DFT results

r2SCAN gives an O atom (bonded to 3 In and 1 Zn; 2.83 Å from the defect) at an O vacancy holding one H (charge +1; as H on metal; the missing O was bonded to 3 In and 1 Zn; nearest metals In at 2.0 Å, In at 2.2 Å, Zn at 2.2 Å, In at 2.7 Å and In at 3.5 Å) in amorphous In-Ga-Zn oxide (In:Ga:Zn = 5:1:3) (remark: such values missed their lab check; a learned potential made the glass) a ¹⁷O C_Q of -1.71 MHz and a quadrupolar asymmetry parameter ηQ of 0.26.
r2SCAN with semicore states predicts that an O atom (bonded to 1 In and 3 Zn at 1.90 to 2.23 Å) in amorphous 1:2:1 indium-gallium-zinc oxide (quenched structure 1, no defects) (remark: such values missed their lab check; a learned potential made the glass) has a ¹⁷O C_Q of 1.31 MHz.
LAK on r2SCAN geometries predicts that an O atom (bonded to 1 In, 2 Ga and 1 Zn; 3.46 Å from the defect) at interstitial H (charge -1; as H on metal; nearest metals Ga at 1.6 Å, Zn at 1.7 Å, In at 3.3 Å, Ga at 3.4 Å and In at 3.4 Å) in a-InGaZnO4 at a low density of 5.24 g/cm³ (remark: such values missed their lab check; a learned potential made the glass; usually not the lowest form at this charge) has a ¹⁷O C_Q of -2.66 MHz.
HSE06 on r2SCAN geometries gives an O atom (bonded to 1 In and 2 Zn; 2.85 Å from the defect) at interstitial H (charge -1; as H on metal; nearest metals Zn at 1.7 Å, In at 1.8 Å, In at 2.7 Å, Zn at 3.3 Å and In at 3.4 Å) in amorphous 1:3:6 indium-gallium-zinc oxide (remark: such values missed their lab check; a learned potential made the glass; usually not the lowest form at this charge) a ¹⁷O C_Q of 5.63 MHz.
r2SCAN gives an O atom (bonded to 4 In; 2.96 Å from the defect) at an O vacancy holding one H (charge +1; as H on metal; the missing O was bonded to 3 In; nearest metals In at 2.0 Å, In at 2.1 Å, In at 2.2 Å, In at 3.7 Å and In at 3.7 Å) in amorphous indium-gallium oxide (3:1 In:Ga) (remark: such values missed their lab check; a learned potential made the glass) a ¹⁷O C_Q of 3.27 MHz and a quadrupolar asymmetry parameter ηQ of 0.30.
r2SCAN predicts that an O atom (bonded to 2 In, 1 Ga and 1 Zn at 1.87 to 2.40 Å) in amorphous 3:1:1 indium-gallium-zinc oxide (quenched structure 1, no defects) (remark: such values missed their lab check; a learned potential made the glass) has a ¹⁷O C_Q of -3.02 MHz and a quadrupolar asymmetry parameter ηQ of 0.81.
LAK on r2SCAN geometries gives an O atom (bonded to 2 In and 2 Zn at 1.97 to 2.19 Å) in amorphous indium-zinc oxide (1:1 In:Zn) (quenched structure 1, no defects) (remark: such values missed their lab check; a learned potential made the glass) a ¹⁷O C_Q of -1.10 MHz.
r2SCAN predicts that an O atom (bonded to 2 In, 1 Ga and 1 Zn; 3.35 Å from the defect) at interstitial H (charge +1; as a hydroxyl; nearest metals In at 2.6 Å, In at 2.8 Å, Ga at 2.8 Å, In at 2.9 Å and Ga at 3.1 Å) in amorphous In-Ga-Zn oxide (In:Ga:Zn = 2:1:1) (remark: such values missed their lab check; a learned potential made the glass) has a ¹⁷O C_Q of 3.95 MHz and a quadrupolar asymmetry parameter ηQ of 0.65.
r2SCAN with semicore states predicts that an O atom (bonded to 1 In and 3 Zn at 1.93 to 2.20 Å) in amorphous indium-zinc oxide (1:3 In:Zn) (quenched structure 4, no defects) (remark: such values missed their lab check; a learned potential made the glass) has a ¹⁷O C_Q of 2.32 MHz.
HSE06 on r2SCAN geometries gives an O atom (bonded to 3 In and 1 Zn at 1.95 to 2.29 Å) in amorphous 3:1:2 indium-gallium-zinc oxide (quenched structure 7, no defects) (remark: such values missed their lab check; a learned potential made the glass) a ¹⁷O C_Q of -2.14 MHz.
r2SCAN gives an O atom (bonded to 2 In and 1 Zn; to 3 In and 1 Zn without the defect; 2.56 Å from the defect) at interstitial H (charge -1; as H on metal; nearest metals In at 1.8 Å, In at 2.5 Å, In at 2.9 Å, Zn at 3.3 Å and Zn at 3.5 Å) in amorphous 4:1:1 indium-gallium-zinc oxide (remark: such values missed their lab check; a learned potential made the glass; usually not the lowest form at this charge; includes a lasting rearrangement of the glass) a ¹⁷O C_Q of -3.83 MHz and a quadrupolar asymmetry parameter ηQ of 0.87.
HSE06 on r2SCAN geometries predicts that an O atom (bonded to 2 Ga and 1 Zn; 3.51 Å from the defect) at interstitial H (charge -1; as a hydroxyl; nearest metals Ga at 2.4 Å, Zn at 2.6 Å, In at 2.8 Å, In at 2.9 Å and Ga at 3.2 Å) in amorphous 1:4:1 indium-gallium-zinc oxide (remark: such values missed their lab check; a learned potential made the glass; metals trap two of the electrons, and in HSE06 such forms are almost never as stable as charge +1) has a ¹⁷O C_Q of 6.09 MHz.